Computed values

Hf<sub>0.25</sub>Zr<sub>0.75</sub>O<sub>2</sub>:Ca (3.12 cat%) in the monoclinic P21/c phase with compensating V_O on 1.56% of sites, cell and ions relaxed to zero stress, single Zr<sub>24</sub>Hf<sub>7</sub>CaO<sub>63</sub> SQS cell / r2SCAN+rVV10 / average bond length of Zr: 2.137 Å
perovskite SrZrO3 with 1 La for Sr and 1 K for Sr in 8 formula units, lowest arrangement found, stress-free, space group Pm / r2SCAN+rVV10 (remark: not checked against measurements) / average Zr bond length: 2.097 Å / shortest Zr–X bond (X = any bonded atom): 2.059 Å / effective coordination number of Zr: 6 / maximum atomic displacement of Zr relative to its ideal position: 0.05 Å / maximum atomic displacement of O relative to its ideal position: 0.54 Å